Simulation summary

When the point defect Zn_In in bixbyite In2O3 (charge +1, spin 1, on the In site with 6 O at a mean 2.19 Å, about C2 symmetry, nucleus: In with 6 O at 2.14 to 2.21 Å, 2.16 Å from the atom with the most spin, mean of 2 alike) is calculated with r2SCAN on HSE06 geometries (remark: a lower, rearranged state exists; the isotropic part lacks core polarization), the isotropic ¹¹⁵In hyperfine coupling a is -68.4 MHz and the axial ¹¹⁵In hyperfine coupling b (A∥ = a + 2b) is -1.72 MHz. We ran DD-PBE0 on HSE06 geometries on O_i–Si_Ga in InGaZnO4 in P2/m (Ga and Zn ordered in rows, charge 0, spin 1/2, about C1 symmetry, nucleus: In with 6 O at 2.14 to 2.26 Å, 3.59 Å from the atom with the most spin) (remark: this charge is never the stable one; the isotropic part lacks core polarization) and found that its isotropic ¹¹⁵In hyperfine coupling a is 2.18 MHz and its axial ¹¹⁵In hyperfine coupling b (A∥ = a + 2b) is 0.37 MHz. We ran PBEsol on HSE06 geometries on V_P–V_In in ZB InP (charge -1, spin 1/2, about C3v symmetry, nucleus: In with 3 P at 2.53 to 2.54 Å, with the most spin, mean of 3 alike) (remark: this charge is never the stable one; the isotropic part lacks core polarization) and found that its isotropic ¹¹⁵In hyperfine coupling a is 285 MHz and its axial ¹¹⁵In hyperfine coupling b (A∥ = a + 2b) is 50.7 MHz. When the point defect In_Si in 4H-SiC (4H polytype, charge 0, spin 1/2, on the hexagonal site of Si, about C1 symmetry, nucleus: In with 4 C at 2.10 to 2.18 Å, part of the defect, 2.18 Å from the atom with the most spin) is calculated with PBEsol on HSE06 geometries (remark: the isotropic part lacks core polarization), the isotropic ¹¹⁵In hyperfine coupling a is -93.8 MHz and the axial ¹¹⁵In hyperfine coupling b (A∥ = a + 2b) is 43.9 MHz.